First-principles data

Crystal & Method & Minimum atom–atom distance between film and substrate [Å] & Interface dipole Δ [eV] \\
\hline
cubic NbN(100)/orthorhombic BaTiO$_3$(100) & r2SCAN+rVV10 & 2.06 & -1.16 \\